Q: What does LDA give for a two-dimensional crystal of VSeTe (remark: doubtful)?
A: The work function is 5.32 eV.